DFT results

We ran r2SCAN meta-GGA on WNiCuAl (F-43m) and found that its density is 10.67 g/cm³, its average nearest-neighbor distance is 2.563 angstrom, its a-axis length is 5.919 angstrom and its average distance from the W site to its 8 nearest neighbors is 2.563 angstrom.
When SrRuO3 (I4/mcm) (+2% uniaxial strain along [001]) is calculated with PBEsol+DMFT, the highest long-lived on-site d-electron moment in the paramagnetic (PM) phase is 1.199 μB, the largest instantaneous d-shell magnetic moment is 1.846 μB and the m*/m_band is 2.614.
We ran PET-MAD-S 1.6 (machine-learned potential) on Mo3N (R-3c) and found that its E_form is -0.24 eV/atom.
When Pd4Zr3As4 (I-42m) (at the lattice parameters of Zr3Pd4Sb4) is calculated with MS1, the calculated direct gap Eg,dir is 0.791 eV.
We ran WC on Au3WMg2 (P4/mmm) and found that its DOS within ~0.2 eV of EF is 0.446 states/eV per atom.
As measured, unstrained MgSe (zinc blende, F-43m) has a band gap of 4.05 eV (300 K). When rock-salt magnesium selenide (Fm-3m) (biaxially strained by +4.5% in the (110) plane) is calculated with SCAN, the calculated direct gap Eg,dir is 2.622 eV.
We ran r2SCAN meta-GGA on Li2Al2S3Se (C2) and found that its conduction-band effective mass is 0.42 m_0.
When NbHf3CN3 (Amm2) is calculated with r2SCAN+D3(BJ)-ATM, the E_form is -1.61 eV/atom.